Task: estimate the r²SCAN result for hexagonal TaWN2 [P-6m2, #187].
Answer: shear modulus 209 GPa and Young modulus 529 GPa

Task: estimate the r²SCAN result for tetragonal LuHfOsB2 [P4/mbm, #127].
Answer: shear modulus 150 GPa and Young modulus 361 GPa

Task: estimate the r2SCAN+rVV10 result for monoclinic Cs2HgGeTe4 [C2/c, #15].
Answer: shear modulus 5 GPa and Young modulus 13 GPa

Q: What does r²SCAN give for CaWN2 [P63/mmc]?
A: The shear modulus is 175 GPa and the Young modulus is 425 GPa.

Q: What does r2SCAN+U give for monoclinic La3Ni2O7 (bilayer lanthanum nickelate) [P2_1/m, #11]?
A: The shear modulus is 70 GPa and the Young modulus is 182 GPa.

Q: What does r2SCAN+rVV10 give for orthorhombic In3TeS2Cl3 [Cmc2_1, #36]?
A: The shear modulus is 12 GPa and the Young modulus is 31 GPa.

Task: estimate the r²SCAN result for hexagonal ZrRhIn [P-62m, #189].
Answer: shear modulus 29 GPa and Young modulus 80 GPa

Task: estimate the r²SCAN result for PtZnSn [F-43m].
Answer: shear modulus 25 GPa and Young modulus 69 GPa